DFT results

When monoclinic Ba2O5S (space group C2/m) is calculated with PBE, the ΔHf is -2.29 eV atom⁻¹. We ran r2SCAN on YNbO4 (space group P2/c) and found that its calculated lowest direct band-gap energy E_dir is 4.128 eV. In experiments on YNbO4 (C2/c), the band gap is 4.1 eV.